Simulation summary

According to a collision-limit estimate on ωB97M-V//PBE0-D3(BJ), the gas-phase reaction AlMe2(dmae) → AlMe2 + dmae (dmae: 2-dimethylaminoethoxo) (remark: not checked against measurements) has an upper bound on log10(k∞/s⁻¹) at 200 °C of -43.3, an upper bound on log10(k∞/s⁻¹) at 300 °C of -32.1 and an upper bound on log10(k∞/s⁻¹) at 400 °C of -24.3.
At the a collision-limit estimate on r2SCAN-D4//PBE0-D3(BJ) level, the gas-phase reaction HfMe3 → HfMe2 + Me (remark: not checked against measurements) shows an upper bound on log10(k∞/s⁻¹) at 200 °C of -16.3, an upper bound on log10(k∞/s⁻¹) at 300 °C of -10.5 and an upper bound on log10(k∞/s⁻¹) at 400 °C of -6.4.